Simulation summary

| Compound | System | Theory | Remark | Result |
|---|---|---|---|---|
| H-terminated Si(001)-(2×1) | reaction BCl3(g) + H* → BCl2* + HCl(g) (exchange with a surface group; the two bonds swap partners) at a surface Si atom, 2.36 nm² simulation cell | transition-state theory on ωB97M-V//r2SCAN+rVV10 with a CCSD(T) cluster correction | not checked against measurements | log10 of the reaction rate per free site in s⁻¹ from the gas at 1 Torr and 400 °C -8.5; log10 of the reaction rate per free site in s⁻¹ from the gas at 1 Torr and 600 °C -6.0; log10 of the reaction rate per free site in s⁻¹ from the gas at 1 Torr and 800 °C -4.3; log10 of the reaction rate per free site in s⁻¹ from the gas at 1 Torr and 1000 °C -3.2; log10 of the rate constant in s⁻¹ from the adsorbed state at 400 °C -0.1; log10 of the rate constant in s⁻¹ from the adsorbed state at 600 °C 2.7 |
| α-cristobalite SiO2(101) with 4.9 single silanols per nm² | reaction O-SiMe3* + O3 → O-SiMe2(CH2-OOOH)* (oxidant's insertion; following O-H* + SiMe3(NMe2) → O-SiMe3* + HNMe2; the grafted Si is bonded to one O of the surface), 1.63 nm² cell | transition-state theory on r2SCAN+rVV10 | not checked against measurements; a spin crossing wasn't calculated; one determinant describes ozone poorly | log10 of the reaction rate per free site in s⁻¹ from the gas at 1 Torr and 100 °C -0.2; log10 of the reaction rate per free site in s⁻¹ from the gas at 1 Torr and 200 °C 0.4; log10 of the reaction rate per free site in s⁻¹ from the gas at 1 Torr and 300 °C 0.8; log10 of the reaction rate per free site in s⁻¹ from the gas at 1 Torr and 400 °C 1.1; log10 of the rate constant in s⁻¹ from the adsorbed state at 100 °C 5.6; log10 of the rate constant in s⁻¹ from the adsorbed state at 200 °C 7.0 |
| Cl-terminated Si(001)-(2×1) | reaction GeH4(g) + Cl* → H* + GeH3Cl(g) (exchange with a surface group; the two bonds swap partners) at a surface Ge atom next to Ge, 2.36 nm² simulation cell | transition-state theory on ωB97M-V//r2SCAN+rVV10 | not checked against measurements | log10 of the reaction rate per free site in s⁻¹ from the gas at 1 Torr and 400 °C -7.1; log10 of the reaction rate per free site in s⁻¹ from the gas at 1 Torr and 600 °C -4.8; log10 of the reaction rate per free site in s⁻¹ from the gas at 1 Torr and 800 °C -3.3; log10 of the reaction rate per free site in s⁻¹ from the gas at 1 Torr and 1000 °C -2.2 |
| otherwise H-passivated Ge(001)-2×1 surface | reaction GeH4(g) → GeH3* + H* (dissociative adsorption) at the two atoms of one dimer (bare Ge and bare Ge), 2.56 nm² simulation cell | transition-state theory on HSE06-D3(BJ)//r2SCAN+rVV10 with a ωB97M-V cluster correction | r2SCAN+rVV10 missed its lab check on barriers | log10 of the reaction rate per free site in s⁻¹ from the gas at 1 Torr and 300 °C -0.8; log10 of the reaction rate per free site in s⁻¹ from the gas at 1 Torr and 400 °C -0.2; log10 of the reaction rate per free site in s⁻¹ from the gas at 1 Torr and 500 °C 0.2; log10 of the rate constant in s⁻¹ from the adsorbed state at 300 °C 5.2; log10 of the rate constant in s⁻¹ from the adsorbed state at 400 °C 6.3; log10 of the rate constant in s⁻¹ from the adsorbed state at 500 °C 7.1 |
| 4H-SiC(0001) with a monolayer of F (one on each outermost Si atom) | etch step (*C)3SiF + H(g) → (*C)2SiHF + *C• (H• breaking the Si-C back bond, from the Si side), lateral cell size: 0.98 nm² | transition-state theory on RPBE//r2SCAN+rVV10 | r2SCAN+rVV10 missed its lab check on barriers; a higher saddle may lie on the way; a lower path may exist; on the hexagonally stacked one of this polytype's two terraces; semilocal DFT tends to lower or remove radicals' barriers | log10 of the reaction rate per free site in s⁻¹ from the gas phase at 1 Torr and 25 °C -16.6; log10 of the reaction rate per free site in s⁻¹ from the gas phase at 1 Torr and 250 °C -7.4; log10 of the reaction rate per free site in s⁻¹ from the gas phase at 1 Torr and 600 °C -2.5 |
| β-Si$_3$N$_4$(0001) with a mixed termination of 6.0 NH and 6.0 F per nm² | etch step (*N)2(*NH)SiF + HCl(g) → (*N)2SiClF···*NH2 (HCl adding across the Si-N back bond (to *NH)), lateral cell size: 1.50 nm² | transition-state theory on HSE06-D3(BJ)//r2SCAN+rVV10 with a CCSD(T) cluster correction | r2SCAN+rVV10 missed its lab check on barriers | log10 of the reaction rate per free site in s⁻¹ from the gas phase at 1 Torr and 25 °C -20.5; log10 of the reaction rate per free site in s⁻¹ from the gas phase at 1 Torr and 250 °C -10.8; log10 of the reaction rate per free site in s⁻¹ from the gas phase at 1 Torr and 600 °C -5.6; log10 of the rate constant in s⁻¹ for reaction from the adsorbed state at 25 °C -15.2; log10 of the rate constant in s⁻¹ for reaction from the adsorbed state at 250 °C -4.0 |
| hydrogen-covered Si(001)-(2×1) surface, apart from the reaction site, with one gallium atom in the nearest equivalent top-layer site that has no bond to the reaction site | reaction SiHCl3(g) → SiHCl2* + Cl* (dissociative adsorption) at the two atoms of one dimer (bare Si and bare Si), hydrogen-free gallium atom, 2.36 nm² lateral cell | transition-state theory on r2SCAN+rVV10 | this method missed its lab check on barriers | log10 of the reaction rate per free site in s⁻¹ from the gas at 1 Torr and 400 °C 2.3; log10 of the reaction rate per free site in s⁻¹ from the gas at 1 Torr and 600 °C 2.1; log10 of the reaction rate per free site in s⁻¹ from the gas at 1 Torr and 800 °C 2.0; log10 of the reaction rate per free site in s⁻¹ from the gas at 1 Torr and 1000 °C 2.0; log10 of the rate constant in s⁻¹ from the adsorbed state at 400 °C 10.1; log10 of the rate constant in s⁻¹ from the adsorbed state at 600 °C 10.5 |
| bare GaN(10-10) | etch step CH2F2(g) → CH2F (on 1 N) + F (on 1 Ga) (CH2F2 breaking its C-F bond), 0.99 nm² cell | transition-state theory on rev-vdW-DF2//r2SCAN+rVV10 | not checked against measurements | log10 of the reaction rate per free site in s⁻¹ from the gas phase at 1 Torr and 25 °C -10.4; log10 of the reaction rate per free site in s⁻¹ from the gas phase at 1 Torr and 250 °C -5.0; log10 of the reaction rate per free site in s⁻¹ from the gas phase at 1 Torr and 600 °C -2.0; log10 of the rate constant in s⁻¹ for reaction from the adsorbed state at 25 °C -7.3; log10 of the rate constant in s⁻¹ for reaction from the adsorbed state at 250 °C 1.4; log10 of the rate constant in s⁻¹ for reaction from the adsorbed state at 600 °C 6.1 |
| AlN(0001)-(2×2):H with N adatoms | reaction Al(CH3)3(g) + H* → Al(CH3)2* + CH4(g) (exchange with a surface group; the molecule's C atom bonds to the surface group's H atom, and the rest of the molecule stays on the surface) at a surface N adatom, 1.00 nm² simulation cell | transition-state theory on rev-vdW-DF2//r2SCAN+rVV10 | not checked against measurements | log10 of the reaction rate per free site in s⁻¹ from the gas at 1 Torr and 1100 °C -0.4; log10 of the reaction rate per free site in s⁻¹ from the gas at 1 Torr and 1350 °C -0.3; log10 of the reaction rate per free site in s⁻¹ from the gas at 1 Torr and 1600 °C -0.3; log10 k (s⁻¹) for barrier crossing starting from an intermediate, 1100 °C 7.8; log10 k (s⁻¹) for barrier crossing starting from an intermediate, 1350 °C 8.5; log10 k (s⁻¹) for barrier crossing starting from an intermediate, 1600 °C 9.1 |